PBEsol run on Cr segregated at the Σ7 (21-30)[0001] symmetric tilt grain boundary in hcp Ru, one solute atom per 0.61 nm² (remark: only its sign in r2SCAN was checked against measurements; the host has moments that may be an artifact) finished: effect of solute on work of separation, per solute atom, Rice-Wang (positive = cohesion-enhancing, negative = embrittling), without solute rearrangement to other surface sites = -0.19 eV